First-principles data

With DFT (PBEsol), we obtain for the band of the symmetric C-H stretch of CH3 bonded to Si (2 modes per cell) at the reacting site after the step O-H* + SiMe3(OMe) → O-SiMe2(OMe)* + CH4 on α-cristobalite SiO2(101) surface with 4.9 single silanol groups per nm² (cell area 1.6 nm²) (remark: not checked against measurements; the product may have lower forms; rough, from few k-points) an IIR per cell (in-plane, x + y) of 5.6 km/mol.